{"formula": "ZrCr₂O₈", "sg": "P3̄m1, No. 164", "xc": "hybrid DFT (HSE06)", "theoretical minimum direct energy gap [eV]": 3.43, "theoretical band gap with SOC [eV]": 3.31}